Computed values

[hybrid DFT (HSE06)] Rb2PdF5 (space group P4/mmm), at 7.5 GPa: lowest optical phonon at the zone centre (negative if imaginary) = 73.49 cm⁻¹
[PET-OMat-S (machine-learned potential)] Co7In (space group Fm-3m): volume = 12 Å³ per atom
[PET-MAD-S 1.6+D3(BJ) (machine-learned potential)] Hf2S4BrCl3 (space group P1): formation energy = -1.6 eV per atom
[HISS+SOC] ordered MgS0.5Se0.5 (space group R-3m): theoretical band gap = 3.3 eV
[WC] Sn3PbTe4 (space group Pm-3m): volume = 32 Å³ per atom
[vdW-DF] iron tetranitride (space group P-1): theoretical band gap = 0.0 eV
[RPA@r2SCAN] CsNaSe (space group P-6m2): formation energy = -1.3 eV per atom
[BEEF-vdW] Na2CaCl4 (space group Cmmm): volume = 27 Å³ per atom